crystal & space group & functional & formation energy [eV per atom] \\
\hline
IrZn & P-6m2 & DFT-r2SCAN & -0.22 \\
ZnAlAsSe & Pmm2 & DFT-r2SCAN & -0.70 \\
Li2HgSCl2 & Cmc21 & r²SCAN+rVV10 & -1.43 \\
LiBa$_4$O$_3$ & R-3m & DFT-r2SCAN & -1.99 \\